Calculated properties

Ba2HfTaO6 (P4/mmm), P_O defect (next to 1 Hf and 1 Ta), on 1 of 18 sublattice sites by PBE -> lattice constant a 4.164 Å, cell parameter along the c axis 8.707 Å, ⟨dNN⟩ (dopant site, 2-fold coordination) 2.350 Å, lattice volume change on a per-atom basis 4.618 %